When an O atom (bonded to 3 In; 3.65 Å from the defect) at an O vacancy (charge +2; the missing O was bonded to 2 In and 1 Ga; nearest metals Ga at 2.0 Å, In at 2.0 Å, In at 2.5 Å, In at 3.4 Å and In at 3.4 Å) in a-In-Ga-O (cation ratio In:Ga = 2:1) is calculated with r2SCAN meta-GGA (remark: such values missed their lab check; a learned potential made the glass), the C_Q (e²qQ/h) of ¹⁷O is 5.59 MHz and the η (EFG) is 0.55. When an O atom (bonded to 3 Ga; 2.63 Å from the defect) at an O vacancy (charge +2; the missing O was bonded to 2 Ga and 1 Zn; nearest metals Ga at 2.0 Å, Ga at 2.4 Å, Zn at 2.9 Å, Ga at 3.0 Å and Zn at 3.7 Å) in a-Ga-Zn-O (cation ratio Ga:Zn = 2:1) is calculated with LAK on r2SCAN geometries (remark: such values missed their lab check; a learned potential made the glass; includes a lasting rearrangement of the glass), the C_Q (e²qQ/h) of ¹⁷O is 5.60 MHz. When an O atom (bonded to 1 In, 2 Ga and 1 Zn at 1.84 to 2.62 Å) in a-In–Ga–Zn–O with cation ratio In:Ga:Zn = 3:2:1 (quenched structure 3, no defects) is calculated with HSE06 on r2SCAN geometries (remark: such values missed their lab check; a learned potential made the glass; the sign means little, as η is near 1), the C_Q (e²qQ/h) of ¹⁷O is 2.86 MHz. When an O atom (bonded to 3 In and 1 Ga; 3.48 Å from the defect) at an O vacancy with one H 2.7 Å away (charge -1; as H on metal; the missing O was bonded to 1 In and 2 Ga; the metals nearest to the vacant site are Ga at 0.8 Å, In at 2.3 Å, Ga at 2.8 Å, Ga at 3.2 Å and Ga at 3.5 Å) in a-In-Ga-O (cation ratio In:Ga = 1:2) is calculated with LAK on r2SCAN geometries (remark: such values missed their lab check; a learned potential made the glass; metals trap two of the electrons, and in HSE06 such forms are almost never as stable as charge +1), the C_Q (e²qQ/h) of ¹⁷O is 2.03 MHz. When an O atom (bonded to 1 In, 1 Ga and 1 Zn; 2.68 Å from the defect) at an O vacancy (charge +2; the missing O was bonded to 1 In, 1 Ga and 1 Zn; nearest metals In at 2.1 Å, Zn at 2.3 Å, Ga at 2.6 Å, Ga at 3.7 Å and Ga at 3.9 Å) in a-In–Ga–Zn–O with cation ratio In:Ga:Zn = 1:2:1 is calculated with HSE06 on r2SCAN geometries (remark: such values missed their lab check; a learned potential made the glass), the C_Q (e²qQ/h) of ¹⁷O is 5.50 MHz. When an O atom (bonded to 2 In, 1 Ga and 1 Zn at 1.88 to 2.41 Å) in amorphous In-Ga-Zn oxide (In:Ga:Zn = 2:1:2) (defect-free, quenched sample 7) is calculated with HSE06 on r2SCAN geometries (remark: such values missed their lab check; a learned potential made the glass), the C_Q (e²qQ/h) of ¹⁷O is 2.87 MHz. We ran LAK on r2SCAN geometries on an O atom (bonded to 2 Ga and 1 Zn; 2.91 Å from the defect) at an O vacancy (charge +2; the missing O was bonded to 3 Ga; nearest metals Ga at 1.8 Å, Ga at 2.2 Å, Ga at 2.5 Å, Zn at 2.9 Å and Zn at 3.8 Å) in a-Ga-Zn-O (cation ratio Ga:Zn = 1:1) (remark: such values missed their lab check; a learned potential made the glass; includes a lasting rearrangement of the glass) and found that its C_Q (e²qQ/h) of ¹⁷O is 3.42 MHz. We ran LAK on r2SCAN geometries on an O atom (bonded to 3 In; 2.05 Å from the defect) at interstitial H (charge -1; as a hydroxyl; nearest metals In at 2.5 Å, In at 2.6 Å, In at 2.7 Å, In at 2.9 Å and In at 3.0 Å) in a-In₂O₃ (remark: such values missed their lab check; a learned potential made the glass; it may ionize in a larger cell; metals trap two of the electrons, and in HSE06 such forms are almost never as stable as charge +1) and found that its C_Q (e²qQ/h) of ¹⁷O is 3.05 MHz. We ran LAK on r2SCAN geometries on an O atom (neighbours In at 1.99 Å (which has 4 O), In at 2.08 Å (6 O), In at 2.11 Å (4 O); 3.26 Å from the defect) at an O vacancy with one H 3.2 Å away (charge -1; as H on metal; the missing O was bonded to 4 In; the metals nearest to the vacant site are In at 1.8 Å, In at 1.8 Å, In at 2.4 Å, In at 3.8 Å and In at 3.8 Å) in a-In-Ga-O (cation ratio In:Ga = 3:1) (remark: such values missed their lab check; a learned potential made the glass; metals trap two of the electrons, and in HSE06 such forms are almost never as stable as charge +1) and found that its C_Q (e²qQ/h) of ¹⁷O is 4.36 MHz and its η (EFG) is 0.36. We ran HSE06 on r2SCAN geometries on an O atom (bonded to 4 In at 2.13 to 2.31 Å) in a-In–Ga–Zn–O with cation ratio In:Ga:Zn = 4:1:1 (quenched structure 6, no defects) (remark: such values missed their lab check; a learned potential made the glass) and found that its C_Q (e²qQ/h) of ¹⁷O is 2.35 MHz. When an O atom (bonded to 1 In, 1 Ga and 1 Zn; 2.69 Å from the defect) at interstitial H (charge -1; as H on metal; nearest metals Zn at 1.7 Å, Zn at 1.9 Å, Zn at 2.5 Å, Zn at 2.8 Å and Zn at 3.1 Å) in a-In–Ga–Zn–O with cation ratio In:Ga:Zn = 2:1:3 is calculated with HSE06 on r2SCAN geometries (remark: such values missed their lab check; a learned potential made the glass; usually not the lowest form at this charge; includes a lasting rearrangement of the glass), the C_Q (e²qQ/h) of ¹⁷O is 4.49 MHz. We ran r2SCAN meta-GGA on an O atom (bonded to 4 Zn at 1.95 to 2.09 Å) in a-In-Zn-O (cation ratio In:Zn = 1:5) (quenched structure 4, no defects) (remark: such values missed their lab check; a learned potential made the glass) and found that its C_Q (e²qQ/h) of ¹⁷O is -3.48 MHz and its η (EFG) is 0.58. When an O atom (bonded to 3 In at 2.11 to 2.15 Å) in a-In-Zn-O (cation ratio In:Zn = 5:1) (quenched structure 3, no defects) is calculated with HSE06 on r2SCAN geometries (remark: such values missed their lab check; a learned potential made the glass), the C_Q (e²qQ/h) of ¹⁷O is 5.21 MHz. We ran r2SCAN meta-GGA on an O atom (bonded to 1 In and 2 Ga; 2.52 Å from the defect) (the lower in coupling of 2 such) at an O vacancy holding one H (charge -1; as H on metal; the missing O was bonded to 1 In and 2 Ga; nearest metals Ga at 1.8 Å, Ga at 2.0 Å, In at 2.5 Å, Zn at 3.3 Å and Ga at 3.4 Å) in a-In–Ga–Zn–O with cation ratio In:Ga:Zn = 1:4:1 (remark: such values missed their lab check; a learned potential made the glass; it may ionize in a larger cell; metals trap two of the electrons, and in HSE06 such forms are almost never as stable as charge +1) and found that its C_Q (e²qQ/h) of ¹⁷O is 4.84 MHz and its η (EFG) is 0.34. When an O atom (bonded to 4 In; 2.92 Å from the defect) at an O vacancy holding one H (charge -1; as H on metal; the missing O was bonded to 3 In; nearest metals In at 1.8 Å, In at 2.2 Å, In at 2.2 Å, In at 2.9 Å and In at 3.6 Å) in a-In–Ga–Zn–O with cation ratio In:Ga:Zn = 10:1:1 is calculated with HSE06 on r2SCAN geometries (remark: such values missed their lab check; a learned potential made the glass; it may ionize in a larger cell; metals trap two of the electrons, and in HSE06 such forms are almost never as stable as charge +1), the C_Q (e²qQ/h) of ¹⁷O is 3.13 MHz. When an O atom (bonded to 4 Zn; to 1 Ga and 3 Zn without the defect; 2.36 Å from the defect) at an O vacancy with one H 3.9 Å away (charge -1; as H on metal; the missing O was bonded to 1 Ga and 3 Zn; the metals nearest to the vacant site are Zn at 1.5 Å, Zn at 1.6 Å, Zn at 1.8 Å, Zn at 2.0 Å and Zn at 3.3 Å) in a-Ga-Zn-O (cation ratio Ga:Zn = 1:2) is calculated with r2SCAN meta-GGA (remark: such values missed their lab check; a learned potential made the glass; metals trap two of the electrons, and in HSE06 such forms are almost never as stable as charge +1), the C_Q (e²qQ/h) of ¹⁷O is -1.60 MHz and the η (EFG) is 0.50. We ran LAK on r2SCAN geometries on an O atom (bonded to 2 Ga and 1 Zn; 2.74 Å from the defect) at an O vacancy (charge +2; the missing O was bonded to 2 Ga and 1 Zn; nearest metals Ga at 1.6 Å, Ga at 2.4 Å, Zn at 2.8 Å, Ga at 3.4 Å and Ga at 3.6 Å) in a-Ga-Zn-O (cation ratio Ga:Zn = 5:1) (remark: such values missed their lab check; a learned potential made the glass) and found that its C_Q (e²qQ/h) of ¹⁷O is 5.39 MHz. We ran r2SCAN meta-GGA on an O atom (bonded to 2 In, 1 Ga and 1 Zn at 1.89 to 2.33 Å) in amorphous In-Ga-Zn oxide (In:Ga:Zn = 2:3:1) (defect-free, quenched sample 3) (remark: such values missed their lab check; a learned potential made the glass) and found that its C_Q (e²qQ/h) of ¹⁷O is 3.03 MHz and its η (EFG) is 0.11. When an O atom (bonded to 2 In and 2 Zn; 3.03 Å from the defect) at an O vacancy (charge +2; the missing O was bonded to 2 In and 2 Zn; nearest metals In at 2.4 Å, Zn at 2.5 Å, Zn at 2.7 Å, In at 2.8 Å and Zn at 2.9 Å) in a-In-Zn-O (cation ratio In:Zn = 1:2) is calculated with HSE06 on r2SCAN geometries (remark: such values missed their lab check; a learned potential made the glass; includes a lasting rearrangement of the glass), the C_Q (e²qQ/h) of ¹⁷O is -2.78 MHz. We ran LAK on r2SCAN geometries on an O atom (bonded to 3 In and 1 Ga; 2.33 Å from the defect) at an O vacancy holding one H (charge -1; as H on metal; the missing O was bonded to 3 In and 1 Ga; nearest metals Ga at 1.7 Å, In at 2.0 Å, In at 2.4 Å, In at 2.7 Å and In at 2.9 Å) in a-In-Ga-O (cation ratio In:Ga = 1:1) (remark: such values missed their lab check; a learned potential made the glass; the structure isn't a minimum in HSE06; it may ionize in a larger cell; metals trap two of the electrons, and in HSE06 such forms are almost never as stable as charge +1) and found that its C_Q (e²qQ/h) of ¹⁷O is -1.60 MHz. When an O atom (bonded to 3 Ga at 1.82 to 1.97 Å) in a-Ga₂O₃ (quenched structure 8, no defects) is calculated with r2SCAN meta-GGA (remark: such values missed their lab check; a learned potential made the glass), the C_Q (e²qQ/h) of ¹⁷O is 5.69 MHz and the η (EFG) is 0.66. We ran HSE06 on r2SCAN geometries on an O atom (bonded to 2 In and 1 Zn; 3.62 Å from the defect) at an O vacancy (charge 0; the missing O was bonded to 1 In and 2 Zn; nearest metals Zn at 1.6 Å, Zn at 1.6 Å, In at 2.1 Å, Zn at 2.8 Å and In at 3.0 Å) in a-In–Ga–Zn–O with cation ratio In:Ga:Zn = 1:1:2 (remark: such values missed their lab check; a learned potential made the glass) and found that its C_Q (e²qQ/h) of ¹⁷O is 3.75 MHz. We ran r2SCAN meta-GGA on an O atom (bonded to 4 Zn; 3.09 Å from the defect) at interstitial H (charge +1; as a hydroxyl; nearest metals Zn at 2.4 Å, Zn at 2.5 Å, Zn at 2.5 Å, Zn at 2.6 Å and Zn at 2.6 Å) in amorphous Ga-Zn oxide (Ga:Zn = 1:5) (remark: such values missed their lab check; a learned potential made the glass) and found that its C_Q (e²qQ/h) of ¹⁷O is 1.01 MHz and its η (EFG) is 0.55. When an O atom (bonded to 3 In and 1 Zn; 3.67 Å from the defect) at an O vacancy (charge +2; the missing O was bonded to 3 In and 1 Ga; nearest metals In at 2.4 Å, In at 2.5 Å, Ga at 2.6 Å, In at 2.8 Å and Zn at 3.4 Å) in a-In–Ga–Zn–O with cation ratio In:Ga:Zn = 5:1:6 is calculated with r2SCAN meta-GGA (remark: such values missed their lab check; a learned potential made the glass), the C_Q (e²qQ/h) of ¹⁷O is -2.23 MHz and the η (EFG) is 0.87. When an O atom (bonded to 3 Ga at 1.90 to 1.92 Å) in amorphous In-Ga oxide (In:Ga = 1:5) (defect-free, quenched sample 5) is calculated with HSE06 on r2SCAN geometries (remark: such values missed their lab check; a learned potential made the glass), the C_Q (e²qQ/h) of ¹⁷O is 5.45 MHz. When an O atom (bonded to 3 In and 2 Zn; 3.32 Å from the defect) at an O vacancy holding one H (charge -1; as H on metal; the missing O was bonded to 3 In; nearest metals In at 2.1 Å, In at 2.2 Å, In at 2.3 Å, Zn at 3.1 Å and Zn at 3.2 Å) in a-In-Zn-O (cation ratio In:Zn = 1:1) is calculated with r2SCAN meta-GGA (remark: such values missed their lab check; a learned potential made the glass; it may ionize in a larger cell; metals trap two of the electrons, and in HSE06 such forms are almost never as stable as charge +1), the C_Q (e²qQ/h) of ¹⁷O is 1.19 MHz and the η (EFG) is 0.17. We ran HSE06 on r2SCAN geometries on an O atom (bonded to 1 Ga and 3 Zn at 1.84 to 2.12 Å) in a-In–Ga–Zn–O with cation ratio In:Ga:Zn = 1:3:6 (quenched structure 7, no defects) (remark: such values missed their lab check; a learned potential made the glass) and found that its C_Q (e²qQ/h) of ¹⁷O is -2.35 MHz. When an O atom (bonded to 4 Zn; 2.88 Å from the defect) at interstitial H (charge -1; as H on metal; nearest metals Zn at 1.7 Å, In at 1.9 Å, Zn at 2.2 Å, In at 2.5 Å and Zn at 2.9 Å) in a-In-Zn-O (cation ratio In:Zn = 1:3) is calculated with LAK on r2SCAN geometries (remark: such values missed their lab check; a learned potential made the glass; usually not the lowest form at this charge), the C_Q (e²qQ/h) of ¹⁷O is -2.46 MHz. We ran r2SCAN meta-GGA on an O atom (bonded to 1 In and 2 Ga; 2.55 Å from the defect) at an O vacancy with one H 3.6 Å away (charge -1; as H on metal; the missing O was bonded to 3 In; the metals nearest to the vacant site are Ga at 1.7 Å, In at 1.7 Å, In at 2.3 Å, In at 3.1 Å and In at 3.1 Å) in a-In–Ga–Zn–O with cation ratio In:Ga:Zn = 3:1:1 (remark: such values missed their lab check; a learned potential made the glass; it may ionize in a larger cell; metals trap two of the electrons, and in HSE06 such forms are almost never as stable as charge +1) and found that its C_Q (e²qQ/h) of ¹⁷O is 4.93 MHz and its η (EFG) is 0.79.